Computed values

* TlNpF5 in Immm: r2SCAN electron DOS effective mass 11 m0, CB effective density of states at 300 K 9e+20 cm⁻³, separation between the lowest conduction band and the next one of the same spin 0.05 eV, effective hole mass for density of states calculations 30 m0, valence band effective density of states Nv at 300 K 4.1e+21 cm⁻³, valence-band separation Ev1 − Ev2 within the VBM spin channel 0.06 eV